the asymmetric Σ17 61.9° (1 5̄ 5)/(7̄ 1̄ 1) GB in fluorite-type CoSi₂ with interstitial C (site ranked 1 of 107 by stability with a machine-learned interatomic potential (1 = most stable), 0.99 solute atoms/nm²) was studied in DFT-r2SCAN (remark: not checked against measurements; may depend on the cell's size), where its segregation energy relative to the most stable site in bulk CoSi₂ (negative if bound) equals -1.11 eV.